Calculated properties

gaseous SbEt3, name: triethylantimony by ωB97M-V//ωB97X-D3(BJ) → proportion of Sb 5p character in the vertically ionised molecular orbital 60 %, proportion of C 2p character in the vertically ionised molecular orbital 18 %, proportion of Sb 5s character in the vertically ionised molecular orbital 13 %, proportion of H 1s character in the vertically ionised molecular orbital 6 %, root-mean-square orbital radius r_rms of the electron removed by vertical ionization 1.9 Å